| Crystal | Symmetry | Case | Functional | Remark | Result |
|---|---|---|---|---|---|
| TiPt6Si4 | P-6m2 | - | r2SCAN | without LO-TO splitting | highest zone-center phonon 472 cm-1 |
| Ga2GeTe | I-42d | under biaxial strain of +3% in the (001) plane | HSE06 | - | volume 27.7 Å³/atom |
| SrNiCu2 | R-3m | - | r2SCAN | - | density of states within about 0.2 eV of the Fermi level 0.470 states/eV per atom; mean Fermi velocity 5.168 10⁵ m/s; Drude plasma energy (mean over directions) 4.761 eV; Drude plasma energy (in the basal plane) 5.422 eV; Drude plasma energy (along c) 3.033 eV; resistivity times mean free path, ρλ (mean over directions) 14.37 10⁻¹⁶ Ω m² |
| Cu5Si | P-62m | - | PET-MAD-S 1.6 (machine-learned potential) | - | bulk modulus 147 GPa |
| V5NbC2N4 | Amm2 | keeping the Ta5NbC2N4 lattice | r2SCAN | - | resistivity at 300 K 86.0 μΩ cm |
| GeSbTe3 | P2_1/m | under 0.5 GPa | rVV10 | without LO-TO splitting | highest zone-center phonon 169 cm-1 |
| Ni2Ga2Ge | P-3m1 | - | r2SCAN | - | calculated band gap 0.00 eV |
| Te3SeO8 | Ama2 | - | MACE-MPA-0+D3(BJ) (machine-learned potential) | doubtful: the cell and its end members may not have kept one structure | energy of mixing from SeO2 and TeO2 in the P42/mbc structure 1.929 meV/atom |